Computed values

compound & space group & system & theory & surface energy σ [J m-2] \\
\hline
Cd11In & I4_1/amd & (312)-oriented surface & r2SCAN meta-GGA & 0.49 \\
Pt2Cu & Pnma & (102)-oriented surface & r2SCAN meta-GGA & 1.59 \\
Mn2Au5 & C2/m & (31-1)-oriented surface & r2SCAN meta-GGA & 1.09 \\
CdAl10O16 & R3m & (10-11) surface & r2SCAN meta-GGA & 1.54 \\
olivine magnesium orthosilicate & - & (100)-oriented surface & r2SCAN meta-GGA & 1.20 \\
Bi3SbSe6 & P2_1/m & (001)-oriented surface & r²SCAN+rVV10 & 0.29 \\
SrAlSiN3 & P2_1 & (001)-oriented surface & r2SCAN meta-GGA & 1.45 \\
Ca2NiTeO6 & P2_1/c & (10-1)-oriented surface & r²SCAN+U & 1.36 \\
ZnInAlS4 & I-4 & (100)-oriented surface & r2SCAN meta-GGA & 0.59 \\
Al5As3Se3 & Pmm2 & (110)-oriented surface & r²SCAN+rVV10 & 0.97 \\
Hf3AlN & Cmcm & (011) surface & r2SCAN meta-GGA & 2.14 \\
LaHfSbO6 & P312 & (11-22)-oriented surface & r2SCAN meta-GGA & 1.13 \\
SbSeBr (antimony selenobromide) & Pnma & (301)-oriented surface & r²SCAN+rVV10 & 0.22 \\
CdGeAsP & I2_12_12_1 & (012)-oriented surface & r2SCAN meta-GGA & 0.66 \\
Nb5Ga3 & I4/mcm & (101)-oriented surface & DFT (PBEsol) & 2.35 \\
Mg3ZnSe4 & Pmn2_1 & (100)-oriented surface & r2SCAN meta-GGA & 0.47 \\